First-principles data

* Zn2SeTe in P-4m2, Ga substituting for Zn, 1 in 16: PBEsol lattice constant a 4.169 Å, lattice constant c 5.842 Å, mean distance from the doped site to its 4 nearest neighbours 2.635 Å, change in volume per atom 1.085 %
* Ag2Cd in Immm, (010) surface, 8.3 Å film: PBE work function 4.10 eV
* monoclinic GeSi3O8 in P2/m: PBE theoretical widest gap near the Fermi level 3.516 eV, theoretical gap between filled and empty levels 3.516 eV
* rhombohedral Ga4AlP5 in R3m: r²SCAN volume 20.3 Å³ per atom
* Ir3In in Pm-3m, Zn substituting for In, 1 in 8: r²SCAN substitution energy -0.06 eV
* monoclinic Ga4N3Cl3 in Cm, sheet, 2-layer-thick film: LDA (remark: doubtful) electron affinity 5.56 eV
* LiAgAu2I8 in P-1, neutral Au vacancy (site 2 of 2), 24-atom cell: r²SCAN theoretical widest gap near the Fermi level 0.228 eV, theoretical gap between filled and empty levels 0.000 eV
* hcp Ru in P63/mmc, (0001) surface, 6.4 Å film: PBEsol density of states within about 0.2 eV of the Fermi level 0.914 states/eV per atom
* orthorhombic Sc2InAlN4 in Pmm2, neutral aluminum-on-indium antisite, 32-atom supercell, referenced to the pure elements: PET-OMat-S (machine-learned potential) defect formation energy -3.00 eV
* orthorhombic HfTi2N3 in Immm: PBEsol density 8.692 g/cm³, mean distance to the nearest neighbour 2.126 Å, lattice constant a 3.056 Å, lattice constant b 4.321 Å, lattice constant c 9.151 Å, mean distance from Hf to its 6 nearest neighbours 2.178 Å
* tetragonal Ti2CTe2 in I4/mmm, sheet, 2-layer-thick film: LDA work function 4.77 eV
* orthorhombic ZrGeO4 in Cmmm: revPBE theoretical band gap 1.48 eV
* monoclinic CdZn2SSe2 in Cm, (010) face, 6.1 Å thick film: PBE mean distance to the nearest neighbour 2.395 Å, distance between the film's outermost nuclei 4.595 Å, shortest distance between two atoms 2.283 Å
* hexagonal ZrSSe in P-6m2, neutral missing selenium atom, 24-atom supercell, referenced to the pure elements: LDA (remark: doubtful: it includes the strain energy of another functional's geometry) defect formation energy 1.94 eV
* orthorhombic BaHfTe3 in Pnma: PET-OMat-S (machine-learned potential) bulk modulus 42 GPa
* calcite-type CoCO3, boron on the carbon site, 25% B doping: TASK (remark: not the ground state) theoretical widest gap near the Fermi level 0.714 eV, theoretical gap between filled and empty levels 0.000 eV